## layered perovskite Sr3Ti2O7 (Ruddlesden-Popper type) with Ca occupying 4 of the Sr sites in every 2 formula units, lowest arrangement found, stress-free, space group Cmc21
r2SCAN+rVV10 results
remark: not checked against measurements
O character of the VBM: 0.96
CBM Ti fraction: 0.93

## anatase TiO2 with 1 La for Ti and 1 Cl for O in 8 formula units, lowest arrangement found, stress-free, space group Cm
r2SCAN+rVV10 results
remark: not checked against measurements; the anatase cell is partly reconstructed; its symmetry isn't settled
O character of the VBM: 0.76
Cl character of the VBM: 0.21
CBM Ti fraction: 0.96

## rutile TiO2 with 2 Al for Ti and 1 O vacancy in 8 formula units, lowest arrangement found, (110) film at +1% biaxial strain, space group Cm
r2SCAN+rVV10 results
remark: not checked against measurements
O character of the VBM: 0.98
CBM Ti fraction: 0.88
CBM O fraction: 0.09

## anatase TiO2 with 1 Ce for Ti in 16 formula units, stress-free, space group C2
r2SCAN+rVV10 results
remark: not checked against measurements
O character of the VBM: 0.95
CBM Ti fraction: 0.88
CBM Ce fraction: 0.10

## oxygen-deficient In-doped rutile TiO2 (2 Ti-site In and 1 O vacancy in 8 f.u.), lowest-energy config. found, stress = 0, s.g. Imm2
r2SCAN+rVV10 results
remark: not checked against measurements
O character of the VBM: 0.99
CBM Ti fraction: 0.77
CBM In fraction: 0.14
CBM O fraction: 0.09

## rutile-phase TiO2 containing 1 Y in place of Ti and 1 F in place of O per 8 formula units, most stable of the configurations tested, unstressed, monoclinic Cm
r2SCAN+rVV10 results
remark: not checked against measurements
O character of the VBM: 0.97
CBM Ti fraction: 0.95

## anatase TiO2 with 1 Te for Ti in 16 formula units, stress-free, space group C2
r2SCAN+rVV10 results
remark: not checked against measurements; functionals give different space groups
O character of the VBM: 0.61
Te character of the VBM: 0.23
Ti character of the VBM: 0.16
CBM Ti fraction: 0.98

## perovskite-phase SrTiO3 with Zr occupying 1 of the Ti sites in 4 formula units, (001) film, +2% epitaxial strain, P1 structure
r2SCAN+rVV10 results
remark: not checked against measurements; for one orientation of the dopants
O character of the VBM: 0.97
CBM Ti fraction: 0.83
CBM Zr fraction: 0.08
CBM O fraction: 0.06

## perovskite-phase SrTiO3 with Ba occupying 1 of the Sr sites in 4 formula units, (001) film at +1% biaxial strain, space group Pmm2
r2SCAN+rVV10 results
remark: not checked against measurements; for one orientation of the dopants
O character of the VBM: 0.99
CBM Ti fraction: 0.93
CBM O fraction: 0.05

## Ruddlesden-Popper phase Sr5Ti4O13, (001) film clamped to the lattice of SrRuO3, space group Ccc2
r2SCAN+rVV10 results
remark: not checked against measurements; its symmetry isn't settled
O character of the VBM: 0.99
CBM Ti fraction: 0.95

## rutile TiO2 with 2 Al for Ti and 1 O vacancy in 16 formula units, lowest arrangement found, (110) film clamped to the lattice of RuO2, space group Cm
r2SCAN+rVV10 results
remark: not checked against measurements; the rutile cell can't hold a distortion that may lower it; for one orientation of the dopants
O character of the VBM: 0.99
CBM Ti fraction: 0.93
CBM O fraction: 0.06

## rutile TiO2 with 2 Al for Ti and 2 Cl for O in 8 formula units, lowest arrangement found, stress-free, space group Cm
r2SCAN+rVV10 results
remark: not checked against measurements
O character of the VBM: 0.79
Cl character of the VBM: 0.19
CBM Ti fraction: 0.90
CBM O fraction: 0.09